amorphous InGaZnO4, O atom (bonded to 1 In, 2 Ga and 1 Zn; 2.75 Å from the defect) at an O vacancy holding one H (charge -1; as H on metal; the missing O was bonded to 1 In, 1 Ga and 1 Zn; nearest metals In at 1.5 Å, Ga at 1.6 Å, Ga at 2.6 Å, Ga at 3.5 Å and Ga at 3.6 Å); r²SCAN (remark: such values missed their lab check; a learned potential made the glass; the structure isn't a minimum in HSE06; metals trap two of the electrons, and in HSE06 such forms are almost never as stable as charge +1); ¹⁷O quadrupolar coupling constant C_Q: 2.63 MHz; η (EFG): 0.49
the reaction Mo(N(CH3)2)2* + H* → Mo(N(CH3)2)* + HN(CH3)2* on Mo(110); harmonic transition-state theory on rev-vdW-DF2 (remark: this method missed its lab check on barriers; the saddle is only one stage's, and another may be higher; DFT didn't follow the whole path); common logarithm of the rate constant of the forward reaction in s⁻¹ per site, at 200 °C and unit coverages: -6.4; common logarithm of the rate constant of the forward reaction in s⁻¹ per site, at 300 °C and unit coverages: -2.9; common logarithm of the rate constant of the forward reaction in s⁻¹ per site, at 400 °C and unit coverages: -0.5; log₁₀(k_−1/s⁻¹), reverse step, per site with θ = 1 for each reacting adsorbate, T = 300 °C: 9.2
pair of neutral Cr and As atoms in vacuum, lowest electronic state found, relative to the separated-atom limit; scalar-relativistic PBE0 (remark: not checked against measurements); interatomic potential at 0.25 Å: 8422.4 eV; interatomic potential at 0.3 Å: 5480.6 eV; interatomic potential at 0.35 Å: 3780.2 eV; interatomic potential at 0.4 Å: 2606.4 eV; interatomic potential at 0.45 Å: 1805.3 eV; interatomic potential at 0.5 Å: 1286.6 eV
clean Ru(0001) surface, band of the rock of CH3 bonded to N (the highest in wavenumber of 3 such; one mode per cell) at the reacting site before the step NMe2* + H* → HNMe2 (earlier: HNMe2 dissociates at a bond to H), 1.0 nm² per periodic cell; r²SCAN+rVV10; participation of the named motion in the band: 71 %
Si–O bond cleavage in Si(OH)3-OSi(OH)3 (a cluster model of SiO2) by HF2⁻ in aqueous solution, 1 M etchant, 6 more waters treated explicitly, associative channel; r²SCAN-D4/SMD//B3LYP-D4 (remark: this method missed its lab check); effective activation Gibbs energy at 25 °C (maximum rise above the lowest preceding minimum, reactants included): 46.8 kJ mol⁻¹; per-bond log10 TST rate (rate in s⁻¹) for 1 M etchant at T = 25 °C: 4.6
deposition of Rh(s) from RhF6(g) and 3/2 N2H4(g), releasing 3/2 N2(g) and 6 HF(g); r²SCAN+rVV10//rev-vdW-DF2 (remark: this method missed its lab check, putting depositions too far uphill); reaction energy (electronic): -7.39 eV; Gibbs reaction energy at 200 °C, all gases at 1 bar each: -11.10 eV; Gibbs reaction energy at 300 °C, all gases at 1 bar each: -11.79 eV; Gibbs reaction energy at 400 °C, all gases at 1 bar each: -12.50 eV
β-Ga2O3 [C2/m], Fe on Ga's site, octahedral Ga site, neutral, 5 unpaired electrons, 1e20 defects/cm³, averaged over directions; HSE06 (partly with r²SCAN force constants) + T-matrix and Boltzmann transport (remark: the same calculation in r2SCAN missed its lab check; leaves out scattering by the defect's spin or reorientation; the change in the bonds probably reaches beyond the atoms calculated); LTC at 300 K with a 20 nm boundary MFP: 5.61 W/(m K); LTC at 300 K with a 100 nm boundary MFP: 9.02 W/(m K); LTC at 300 K with a 1000 nm boundary MFP: 13.5 W/(m K)
amorphous phase of In-Ga-Zn-O with 1:1:2 cation stoichiometry, Zn atom (bonded to 5 O; to 4 O without the defect; 1.87 Å from the defect) at an O vacancy (charge +2; the missing O was bonded to 2 Ga and 1 Zn; nearest metals Zn at 1.9 Å, Ga at 2.2 Å, Zn at 2.5 Å, Zn at 2.6 Å and Ga at 2.9 Å); r²SCAN (remark: not checked against measurements; a learned potential made the glass; includes a lasting rearrangement of the glass; without the cell's charged background, about 0.2 eV higher per unit of positive charge; with the core hole its sign may differ); initial-state Zn 1s binding energy relative to the average for zinc in the defect-free film: -0.40 eV; Zn 1s binding energy shift without final-state effects, relative to the same atom in the absence of the defect: -0.32 eV
parallel InSe bilayer along the AbbA BccB → AbbA CaaC sliding path, 1 GPa pressure applied perpendicular to the layers, first letter is the lowest site, anion sites in capitals; DFT-LDA (remark: not checked against measurements); FK-model line energy of a shear stacking boundary: 0.860 eV/nm; γDW (tensile, Frenkel-Kontorova): 1.439 eV/nm; tensile domain-wall width w from the Frenkel-Kontorova (FK) model: 4.32 nm
Si(001)-(2×1) surface terminated with hydrogen except at the reaction site, band of the bend of SiH bonded to B and two Si (mixed with the rock of BH2 bonded to Ge and Si; one mode per cell) at the reacting site after the step BH3(g) → BH2* + H* (at the two atoms of one dimer (bare Si and bare Ge)), 2.4 nm² per periodic cell; GGA-PBEsol (remark: the product may have lower forms); harmonic frequency: 593 cm⁻¹
rearranged form of amorphous SiO2 with F, one impact of a neutral 5 eV H atom, incidence: normal, impact parameters: 0.56 Å (F, 1.4 Å deep) and 0.92 Å (Si, 2.3 Å deep), slab temperature: 0 K, depth origin: topmost host atom, positive downward; r²SCAN molecular dynamics (remark: one trajectory, not a mean; a learned potential made the glass); depth of the impinging particle after 0.3 fs of simulation time: -1.40 Å; depth of the impinging particle after 2.3 fs of simulation time: -0.77 Å; depth of the impinging particle after 4.4 fs of simulation time: -0.15 Å; depth of the impinging particle after 6.7 fs of simulation time: 0.47 Å; depth of the impinging particle after 8.6 fs of simulation time: 0.79 Å; depth of the impinging particle after 10.3 fs of simulation time: 0.88 Å
HfO2 (hafnium dioxide) [Pca2_1], fluorine substitutional on oxygen (F_{O}), O site, CN = 3 (Hf), d_avg = 2.10 Å, M = 1 μB (q = 0), 0 μB (q = -1), metastable at q = 0; DD-r²SCAN (remark: one charge is never the lowest (negative U); such barriers missed their lab check, and real ones can be far lower); classical electron-capture energy barrier from the crossing of the configuration-coordinate curves, initial charge 0: 0.00 eV; Marcus electron-capture barrier, q = 0: 0.01 eV